| Crystal | Symmetry | Case | Functional | Remark | (3−/2−) level relative to the valence band maximum [eV] | (3−/2−) level's depth below the conduction band minimum [eV] |
|---|---|---|---|---|---|---|
| HfZrO4 | Pc, #7 | complex of a magnesium-on-hafnium substitution and interstitial hydrogen (Mg_Hf–H_i), spin state with total moment 1 μB for defect charge -2 and 0 μB for defect charge -3 | HISS | one charge is never the lowest (negative U); the pair isn't bound at some charges; this method missed its lab check | 3.87 | 2.63 |